Computed values

elemental silicon, Li–O complex (Li_i–O_i), charge +1, Cs symmetry, local vibrational mode: the 3rd highest of 4, mainly a stretch of O-Li by r²SCAN → ν_harm(¹⁸O) − ν_harm(¹⁶O) for isotopic substitution of the defect O -6.7 cm^-1